DFT results

We ran DFT (r2SCAN) on Ba-doped m-Hf$_{0.5}$Zr$_{0.5}$O$_{2}$ (P21/c), 3.12 cat% Ba, with 1.56% compensating O vacancies (epitaxially strained to the (001) plane of the polar phase at -3% biaxial strain, in its own lowest-energy orientation, single Zr$_{16}$Hf$_{15}$BaO$_{63}$ SQS) (remark: not checked against measurements) and found that its mean strain-clamped static permittivity, electronic plus ionic is 18.1, its static permittivity normal to the film at fixed strain, with its long axis along the film's normal and its twofold axis in the film's plane is 16.0, its average high-frequency dielectric constant ε$_{∞}$ is 4.74, its minimum principal static dielectric constant (clamped, constant strain) is 15.5, its intermediate principal static dielectric constant (strain-clamped) is 19.1 and its highest principal static relative permittivity at constant strain is 19.6.
We ran DFT-LDA on anatase TiO2 ((112) film at +3% biaxial strain, space group C2/c, the ideal anatase cell's axes a ≤ b, single domain at 0 K and fixed strain) (remark: the same calculation in r2SCAN+rVV10 missed its lab check) and found that its orientationally averaged static dielectric constant is 50.3, its static ε$_{r}$ perpendicular to the film surface is 43.3, its static dielectric constant along a is 60.4, its static κ along the b axis is 60.4 and its static dielectric constant along c is 30.0.
We ran r2SCAN+rVV10 on Mg-doped m-Hf$_{0.5}$Zr$_{0.5}$O$_{2}$ (P21/c), 3.12 cat% Mg, with 1.56% compensating O vacancies (epitaxially strained to the (001) plane of the polar phase at +2% biaxial strain, in its own lowest-energy orientation, single Zr$_{16}$Hf$_{15}$MgO$_{63}$ SQS) (remark: not checked against measurements) and found that its mean strain-clamped static permittivity, electronic plus ionic is 18.1, its ε$_{r}$,⊥ (static, clamped), long axis and twofold axis in the film's plane is 20.4, its average high-frequency dielectric constant ε$_{∞}$ is 4.64, its minimum principal static dielectric constant (clamped, constant strain) is 15.3, its intermediate principal static dielectric constant (strain-clamped) is 18.6 and its highest principal static relative permittivity at constant strain is 20.5.
We ran DFT (PBEsol) on the perovskite modification of LaScO$_{3}$ ((110) epilayer, biaxial strain 0%, SG P$\bar{1}$, pseudocubic a ≤ b, single domain, T = 0 K, const. strain) (remark: not checked against measurements) and found that its orientationally averaged static dielectric constant is 31.8, its static ε$_{r}$ perpendicular to the film surface is 32.1, its static dielectric constant along a is 32.9, its static κ along the b axis is 31.4 and its static dielectric constant along c is 31.1.
When rutile TiO$_{2}$ with 1 Ti replaced by Ba and 2 interstitial hydrogen in a supercell of 8 formula units (energetically preferred among the configurations studied, no residual stress, space group No. 8 (Cm), a ≤ b (ideal rutile host axes), monodomain at 0 K with strain held fixed) is calculated with DFT (PBEsol) (remark: the same calculation in r2SCAN+rVV10 missed its lab check; the rutile cell is partly reconstructed; undoped rutile TiO2 comes out much too soft), the orientationally averaged static dielectric constant is 36.2, the static dielectric constant along a is 35.1, the static κ along the b axis is 38.7 and the static dielectric constant along c is 35.0.
We ran hybrid DFT (HSE06) on monoclinic (P21/c) ZrO2 with Ge on 6.25% of the cation sites (stress-free, one quasi-random Zr30Ge2O64 cell) and found that its mean strain-clamped static permittivity, electronic plus ionic is 19.2, its minimum principal static dielectric constant (clamped, constant strain) is 16.7, its intermediate principal static dielectric constant (strain-clamped) is 19.7 and its highest principal static relative permittivity at constant strain is 21.3.
When rutile TiO$_{2}$ codoped with 1 La_Ti and 1 F_O per 16 f.u. (energetically preferred among the configurations studied, no residual stress, space group No. 8 (Cm), a ≤ b (ideal rutile host axes), monodomain at 0 K with strain held fixed) is calculated with DFT-LDA (remark: the same calculation in r2SCAN+rVV10 missed its lab check; the rutile cell is partly reconstructed; the rutile cell can't hold a distortion that may lower it; the cell is polar, so this may be a frozen ferroelectric's response; undoped rutile TiO2 comes out much too soft), the orientationally averaged static dielectric constant is 148, the static dielectric constant along a is 111, the static κ along the b axis is 114 and the static dielectric constant along c is 221.
We ran DFT (r2SCAN) on Sc-doped m-ZrO$_{2}$ (P21/c), 6.25 cat% Sc, with 1.56% compensating O vacancies (epitaxially strained to the (001) plane of the polar phase at -1% biaxial strain, in its own lowest-energy orientation, single Zr$_{30}$Sc$_{2}$O$_{63}$ SQS) (remark: not checked against measurements) and found that its mean strain-clamped static permittivity, electronic plus ionic is 19.2, its static permittivity normal to the film at fixed strain, with its long axis along the film's normal and its twofold axis in the film's plane is 16.5, its average high-frequency dielectric constant ε$_{∞}$ is 4.82, its minimum principal static dielectric constant (clamped, constant strain) is 16.2, its intermediate principal static dielectric constant (strain-clamped) is 20.5 and its highest principal static relative permittivity at constant strain is 20.8.